interstitial B at the Σ5 (310)[001] symmetric tilt grain boundary in CsCl-type NiAl, 112-site bicrystal (narrowest width 5.7 Å, GBs 13 Å apart) with one B per 0.52 nm² of GB, stretched normal to the GB plane at 0 K with the lateral cell vectors frozen, strain defined with respect to the clean GB cell's length by r²SCAN (remark: not fully relaxed) -> distance from the center of the largest void to the nearest nucleus at 21% strain 3.3 Å, largest shear offset between neighbouring atoms at 21% strain 1.9 Å
the (112)[1-10] symmetric tilt grain boundary in C11b WSi2, pulled along its normal at 0 K with the lateral lattice held, 42-site bicrystal 4.5 Å across at its narrowest with boundaries 14 Å apart, 450 eV cutoff, strain counted from the clean bicrystal's length by r²SCAN (remark: not fully relaxed) -> distance from the center of the largest void to the nearest nucleus at 12% strain 2.6 Å, largest shear offset between neighbouring atoms at 12% strain 0.4 Å